Calculated properties

B2 IrAl [Pm-3m], -2.25% uniaxial strain along [001] / DFT-PBEsol / min. optical phonon freq. at Γ (imag. as negative) 297.2 1/cm
Ga5PAs4 [I-4] / HISS / min. optical phonon freq. at Γ (imag. as negative) 104.0 1/cm
Ag2AuTlTiS4 [P-42m] / DFT-HSE06 / min. optical phonon freq. at Γ (imag. as negative) 21.07 1/cm
La4Sc4SeS [C2/m], on the lattice of La4Al4SeS / DFT-PBEsol / min. optical phonon freq. at Γ (imag. as negative) -49.50 1/cm
TiZr₂Se₃S₃ [P1], cell parameters taken from HfZr₂Se₃S₃ / rVV10 / min. optical phonon freq. at Γ (imag. as negative) 43.91 1/cm
Ag₂Ga₂STe₃ [C2], pressurized to 1.5 GPa / DFT-PBEsol / min. optical phonon freq. at Γ (imag. as negative) 21.37 1/cm
LiNbO3-type zinc metatitanate, uniaxially strained by -4.5% along [0001], zero transverse strain / DFT-r2SCAN / min. optical phonon freq. at Γ (imag. as negative) 134.1 1/cm / average high-frequency dielectric constant 5.686 / n∞ (orientational average) 2.385 / optical anisotropy Δn (ne − no) -0.154
Mg2PtZn3 [R-3m] / PET-OMat-S (machine-learned potential) / min. optical phonon freq. at Γ (imag. as negative) 63.81 1/cm
SeO₂ (selenium(IV) oxide) [P4₂/mbc], shear strain of +1.5% between the [110] and [001] directions / rVV10 / min. optical phonon freq. at Γ (imag. as negative) 26.84 1/cm
L1₂-ordered Pt₃Ag, uniaxial strain ε = -1% along [110] / DFT-r2SCAN / min. optical phonon freq. at Γ (imag. as negative) 118.9 1/cm
Na₂CdCl₄ [Cmmm], cell parameters taken from Na₂MgCl₄ / DFT-r2SCAN / min. optical phonon freq. at Γ (imag. as negative) 68.21 1/cm / average high-frequency dielectric constant 2.666 / n∞ (orientational average) 1.633
TiNbCN [R3̄m] / PET-OMAD-S (machine-learned potential) / min. optical phonon freq. at Γ (imag. as negative) 130.4 1/cm
AuCuAsO₄ [I4̄] / DFT-r2SCAN / min. optical phonon freq. at Γ (imag. as negative) 77.65 1/cm
AlB2-type yttrium disilicide, shear strain of +2.4% between the [0001] and [11̄00] directions / DFT-PBEsol / min. optical phonon freq. at Γ (imag. as negative) 140.1 1/cm
Sc₂RhPt [P4/mmm] / DFT-PBEsol / min. optical phonon freq. at Γ (imag. as negative) 95.99 1/cm
CaZr₂Ir₂ [I4/mmm], (001) biaxial strain, ε∥ = +3%, ε⊥ = 0 / DFT-r2SCAN / min. optical phonon freq. at Γ (imag. as negative) 91.47 1/cm
SnSi3 [P-3m1], at 6 GPa / DFT-PBEsol / min. optical phonon freq. at Γ (imag. as negative) 42.76 1/cm / directionally averaged lattice thermal conductivity κL at 300 K 24.89 W/(m·K) / κph(300 K) perpendicular to the c axis 29.84 W/(m·K) / c-axis lattice thermal conductivity at 300 K 14.97 W/(m·K) / mean κ_lat of the monoisotopic crystal at T = 300 K 26.31 W/(m·K)
Sc₂RuCo₃ [R3̄m] / DFT-r2SCAN / min. optical phonon freq. at Γ (imag. as negative) 149.2 1/cm
VTaGe₄ [C2/m], pressurized to 5 GPa / DFT-r2SCAN / min. optical phonon freq. at Γ (imag. as negative) 140.2 1/cm
BaPb₂S₃ [P3̄m1] / DFT-PBEsol / min. optical phonon freq. at Γ (imag. as negative) 43.25 1/cm
chalcopyrite magnesium silicon arsenide / DFT-r2SCAN / min. optical phonon freq. at Γ (imag. as negative) 85.97 1/cm / directionally averaged lattice thermal conductivity κL at 300 K 21.48 W/(m·K) / κph(300 K) perpendicular to the c axis 21.36 W/(m·K) / c-axis lattice thermal conductivity at 300 K 21.72 W/(m·K) / mean κ_lat of the monoisotopic crystal at T = 300 K 21.73 W/(m·K)
Cu2O [Pn-3m], +4.5% shear strain between [110] and [001] / DFT-r2SCAN / min. optical phonon freq. at Γ (imag. as negative) 69.74 1/cm
HgMg₅S₃Se₃ [P3m1] / DFT-HSE06 / min. optical phonon freq. at Γ (imag. as negative) 25.00 1/cm
BaLa₂O₂ [I4/mmm], cell parameters taken from BaY₂O₂ / DFT-r2SCAN / min. optical phonon freq. at Γ (imag. as negative) -28.62 1/cm